Computed values

With HSE06, we obtain for AuTaS3 in Pnma a computed smallest direct gap of 0.96 eV, a computed band gap in the presence of spin-orbit coupling of 0.92 eV and a computed minimum direct band gap with spin-orbit coupling of 0.95 eV.

With r2SCAN, we obtain for ThVB4 in Cmmm an electronic density of states N(EF) with SO coupling of 0.09 per eV per atom.

With r2SCAN+rVV10, we obtain for CuPS4 in C2/c a mean atomic volume of 24.1 Å3/atom.

With r2SCAN, we obtain for YAg2Al in Fm-3m an Y 4d electron count per atom (filled states) of 2.4, a centre of gravity of the occupied Y 4d states with respect to the Fermi energy of -2.35 eV, an Ag 4d electron count per atom (filled states) of 9.7, a centre of gravity of the occupied Ag 4d states with respect to the Fermi energy of -5.27 eV, an Al 3p electron count per atom (filled states) of 2.7 and a centre of gravity of the occupied Al 3p states with respect to the Fermi energy of -2.41 eV.

Calculations on Mg2Cu3Ge in R-3m with r2SCAN yield a ħω_p (intraband, unscreened) of 6.10 eV, a minimum principal-axis bare plasma energy ħω_p,min of 5.99 eV, a lowest plasmon energy of 15.10 eV, a localised surface plasmon Q factor (−ε1/ε2) for 633 nm light of 0.95, a solar absorptance at zero transmittance of 29 % and a visible transmittance T_vis at a film thickness of 10 nm of 22 %.

With r2SCAN+U, we obtain for iron(III) arsenate in P-1 a main component Vzz of the EFG tensor at Fe of 2.16 ×10²¹ V/m², a η of the EFG at Fe of 0.63, a main component Vzz of the EFG tensor at As of 4.29 ×10²¹ V/m², a η of the EFG at As of 0.60, a magnitude of e²qQ/h at the As site of 32.3 MHz and a highest pure quadrupole resonance frequency of arsenic of 17.1 MHz.

With r2SCAN, we obtain for La3AlSn2 in Pnma a La 5d projected DOS at the Fermi level (states/eV per La atom) of 0.76, a La 4f projected DOS at the Fermi level (states/eV per La atom) of 0.051, an Al 3p projected DOS at the Fermi level (states/eV per Al atom) of 0.18, a Sn 5s projected DOS at the Fermi level (states/eV per Sn atom) of 0.011 and a Sn 5p projected DOS at the Fermi level (states/eV per Sn atom) of 0.15.

Calculations on LiMoO2 in R-3m with r2SCAN+U yield a B/G of 2.77, a compressional wave velocity of 5.21 km s⁻¹, a transverse sound velocity of 2.57 km s⁻¹, a mean sound velocity vm of 2.89 km s⁻¹, a θ_Debye of 397 K and a minimum lattice thermal conductivity κ_min of 1.2 W/mK.

Calculations on TlY(SeO4)2 in P-3m1 with r2SCAN yield a computed smallest direct gap of 4.88 eV and a computed band gap in the presence of spin-orbit coupling of 4.75 eV.

With r2SCAN, we obtain for BaRhCuSb2 in P4/nmm a free-carrier plasma frequency of 4.30 eV, a vF,rms of 6.06 ×10⁵ m/s, a product of resistivity and mean free path of 17.1 ×10⁻¹⁶ Ω m², a lowest plasma frequency ωp of 2.84 eV, a ħω_p (max) of 4.86 eV and a ρ × λ (best axis) of 13.6 ×10⁻¹⁶ Ω m².

Calculations on W5RhIr6 in Immm with r2SCAN yield an average W Bader charge of 0.98 e, an average Rh Bader charge of -0.19 e and an average Ir Bader charge of -0.78 e.

With r2SCAN, we obtain for Sc6C2Se3S in C2/m a Sc 3d projected DOS at the Fermi level (states/eV per Sc atom) of 0.60, a C 2p projected DOS at the Fermi level (states/eV per C atom) of 0.056, a Se 4p projected DOS at the Fermi level (states/eV per Se atom) of 0.059 and a S 3p projected DOS at the Fermi level (states/eV per S atom) of 0.033.

With r2SCAN shifted to the HSE06 gap, we obtain for BaPr2Sc2O7 in P42/mnm a static index of refraction (electronic only) of 2.02, an electronic contribution to the dielectric constant of 4.08, a refractive index n (λ = 589 nm) of 2.06, an optical birefringence (λ → ∞) of 0.013, a refractive-index anisotropy at 589 nm of 0.014 and a V-number of 39.

With r2SCAN+U, we obtain for BaGaWO5 in C2/c a valence-band separation Ev1 − Ev2 within the VBM spin channel of 0.00 eV.

Calculations on Ca6NbO8 in Fm-3m with r2SCAN yield a Nb 4d electron count per atom (filled states) of 2.9, a niobium 4d band centre (filled states only, valence band top at zero) of -5.48 eV, an O 2p electron count per atom (filled states) of 5.3 and an oxygen 2p band centre (filled states only, valence band top at zero) of -5.34 eV.

Calculations on hexagonal Mn5Si3 with r2SCAN yield an average atomic basin volume of manganese from Bader analysis of 11.5 Å3 and an average atomic basin volume of silicon from Bader analysis of 14.6 Å3.